{"formula": "Ag4Cu5 intermetallic", "case": "thin film exposing the (001) face, t_film ≈ 12 Å, surface ∥ parent {531}_cubic", "xc": "DFT-r2SCAN", "work function [eV]": 4.06}
{"formula": "hexagonal Ti4SnN2O", "sg": "#187", "xc": "DFT-PBEsol", "volume [Å³/atom]": 11.8}
{"formula": "orthorhombic ordered PbS0.125Se0.875", "sg": "#47", "case": "S_Se⁰ (site 2 of 4), supercell of 32 atoms", "xc": "DFT-HSE06", "calculated widest gap near the Fermi level [eV]": 0.792, "calculated gap between filled and empty levels [eV]": 0.792}
{"formula": "orthorhombic Al2GeO5", "sg": "#63", "xc": "DFT-r2SCAN", "hole mass (harmonic mean over directions) [m_e]": 2.081}
{"formula": "MgY2O4", "sg": "Imma", "case": "Hf substituting for Y (6-fold site), 1 in 8", "xc": "DFT-HSE06", "remark": "doubtful", "net spin moment of the cell [μB]": 0.000, "largest spin moment on one atom [μB]": 0.000}
{"formula": "2H-SnS2", "sg": "P-3m1", "case": "V substituting for Sn, 1 in 9", "xc": "r2SCAN+D3(BJ)", "largest spin moment on one atom [μB]": 1.191}
{"formula": "tetragonal LiUN2 (lithium uranium nitride)", "sg": "#141", "case": "(001) surface, 13.8 Å thick film", "xc": "mBEEF", "work function [eV]": 1.92}
{"formula": "LaScPd2Ga2 intermetallic", "case": "thin film exposing the (10-10) face, around 12 angstroms thick, outermost gallium swapped out for aluminum", "xc": "DFT-HSE06", "work function [eV]": 4.36}